Q: What does rev-vdW-DF2 give for an ordered monolayer of the thiol C11H24S (R-SH → RS* + ½ H2, R = undecyl) on bare Ir(111) (3.93 molecules per nm², 1 per cell) (remark: this kind of calculation missed its lab check)?
A: The monolayer thickness (from the uncoated surface's top atom to the molecules', not counting H) is 11.7 Å.

Q: What does LAK ΔSCF on r2SCAN geometries give for a Ga atom (with a share of the trapped electrons; neighbours O at 1.86, 1.93 and 1.94 Å; nearest metal Ga at 2.49 Å; 3.1 Å from the defect) at interstitial H (charge -1; as a hydroxyl; nearest metals In at 2.3 Å, Ga at 2.5 Å, Ga at 2.6 Å, Ga at 2.7 Å and Zn at 3.0 Å) in amorphous In-Ga-Zn oxide (In:Ga:Zn = 2:3:1) (remark: not checked against measurements; a learned potential made the glass; metals trap two of the electrons, and in HSE06 such forms are almost never as stable as charge +1; includes a lasting rearrangement of the glass; without the cell's charged background, about 0.2 eV higher per unit of positive charge)?
A: The core-level Ga 2p binding-energy shift (relative to its element's mean in the defect-free film) is -0.40 eV.

Q: What does PBEsol on HSE06 geometries give for a Si dangling bond (backed by three Si, a model of the Pb1 centre) with B in place of the Si (charge -1; spin moment 1 μB; 1.0 Å into the Si from the interface; nearest its centre are B at 0.0 Å, Si at 2.0 Å and Si at 2.0 Å) in a stack of SiO₂/Si(001) (remark: atoms' shifts narrowly missed their lab check; one small model of the interface)?
A: The initial-state Si 2p binding-energy shift caused by the defect (one atom 3.8 Å from the defect's centre, the lower in value of 2 sorts there) is -0.43 eV, the initial-state Si 2p binding-energy shift caused by the defect (one atom 3.8 Å from the defect's centre, the higher in value of 2 sorts there) is -0.36 eV, the initial-state O 1s binding-energy shift caused by the defect (one atom 3.8 Å from the defect's centre) is -0.39 eV, the initial-state Si 2p binding-energy shift caused by the defect (mean over 3 atoms 3.9 Å from the defect's centre, the lower in value of 2 sorts there) is -0.36 eV and the initial-state Si 2p binding-energy shift caused by the defect (mean over 2 atoms 3.9 Å from the defect's centre, the higher in value of 2 sorts there) is -0.31 eV.

Q: What does DD-RSH-CAM give for Ta on Zn's site in MgZn3Se4 in P-43m (an ordered alloy)?
A: The highest stable charge is 3 e and the lowest stable charge is 0.00 e.

Task: estimate the B3LYP-D4/C-PCM result for the second intermediate in the aqueous oxidation of the Ge-Si bond of GeH(SiH3)(OH)-SiH3 (a cluster model of SiGe) by H2O2 with F⁻ (3 further explicit waters, etchant at 1 mol/L, its parts already together, multistep oxidation; at this point: with the bond whole).
Answer: Ge-Si distance (bond to the leaving group) 2.401 Å

Q: What does optB86b-vdW on r2SCAN geometries give for Fe migration by the interstitial mechanism in Hf in P63/mmc (remark: the same calculation in r2SCAN missed its lab check)?
A: The energy of the highest saddle above the substitutional guest is 0.59 eV.

Task: estimate the DFT-PBEsol result for a cluster of 3 Zn atoms on a WS₂ monolayer (no chemical reaction with the support) (remark: the same calculation in r2SCAN+rVV10 missed its lab check; the heaped form may be barely stable, or a saddle).
Answer: energy of the heaped or upright form less the flat-lying form 0.65 eV

Task: estimate the DFT-r2SCAN result for an O atom (bonded to 2 Ga and 1 Zn; 3.61 Å from the defect) at an O vacancy (charge 0; the missing O was bonded to 2 Ga and 1 Zn; nearest metals Ga at 1.4 Å, Ga at 1.7 Å, Zn at 2.3 Å, Ga at 3.1 Å and Ga at 3.1 Å) in amorphous ternary oxide containing gallium and zinc in a mole ratio of 2 to 1 (remark: such values missed their lab check; a learned potential made the glass).
Answer: quadrupole coupling C_Q of ¹⁷O 5.62 MHz and field-gradient asymmetry η 0.09

Task: estimate the LAK on r2SCAN geometries result for an O atom (bonded to 1 In and 2 Zn; 2.97 Å from the defect) at an O vacancy with one H 2.2 Å away (charge -1; as H on metal; the missing O was bonded to 1 In, 1 Ga and 1 Zn; the metals nearest to the vacant site are In at 1.6 Å, Ga at 1.7 Å, Zn at 2.5 Å, Zn at 2.7 Å and Ga at 3.7 Å) in amorphous InGaZnO4 (remark: such values missed their lab check; a learned potential made the glass; metals trap two of the electrons, and in HSE06 such forms are almost never as stable as charge +1; the sign means little, as η is near 1).
Answer: quadrupole coupling C_Q of ¹⁷O 4.47 MHz

Task: estimate the r2SCAN+rVV10 result for an α-In2Se3-type monolayer of GaInSSe2 (Se-Ga-S-In-Se from the bottom) (the polar form is the one with its fourfold metal below, uniform polarization reversal at fixed lattice, starting with the fourfold metal below and sixfold above, s is the path length over all atoms) (remark: not checked against measurements).
Answer: electrostatic potential step at s = 0.32 Å (vacuum above minus below) -1.54 V, electrostatic potential step at s = 0.64 Å (vacuum above minus below) -1.46 V, electrostatic potential step at s = 0.97 Å (vacuum above minus below) -1.34 V, electrostatic potential step at s = 1.29 Å (vacuum above minus below) -1.17 V, electrostatic potential step at s = 1.62 Å (vacuum above minus below) -0.93 V and electrostatic potential step at s = 1.95 Å (vacuum above minus below) -0.62 V

Q: What does DFT-HSE06 give for Be on Al's site in α-Al2O3 in R-3c (charge 0, spin 1/2, about C1 symmetry, nucleus: Al with 6 O at 1.86 to 2.00 Å, 2.0 Å from the atom with the most spin) (remark: the isotropic part lacks core polarization)?
A: The isotropic ²⁷Al hyperfine coupling a is -11.4 MHz and the axial ²⁷Al hyperfine coupling b (A∥ = a + 2b) is 0.92 MHz.

Q: What does optB88-vdW//rev-vdW-DF2 give for SiH₃SiHSiH₃ on Si-terminated CoSi₂(111) with a preadsorbed PF₃ density of 1.8 × 10¹⁴ cm⁻² (simulation cell of 1.12 nm² in the surface plane) (remark: the same calculation in rev-vdW-DF2 missed its lab check on clean surfaces; an adsorbed state may be short-lived)?
A: The formation energy (against SiH4(g) and H2(g)) is -1.04 eV.